{"formula": "Ge3O4", "case": "(010) film, about 12 Å thick", "xc": "HISS", "computed lowest direct band-gap energy E_dir [eV]": 2.897}
{"formula": "VW2Si6", "sg": "I4/mmm, #139", "case": "(110) face, t_film = 6.7 Å", "xc": "HSE06", "WF [eV]": 4.3}
{"formula": "Cu4In3Sn3BiSb", "sg": "Pm, #6", "xc": "HSE06", "remark": "doubtful: it includes the strain energy of another functional's geometry", "enthalpy of formation [eV atom⁻¹]": 0.0}
{"formula": "BaPd2Ag4", "sg": "I4/mmm, #139", "case": "(100) face, t_film = 10.5 Å", "xc": "r2SCAN", "WF [eV]": 3.5}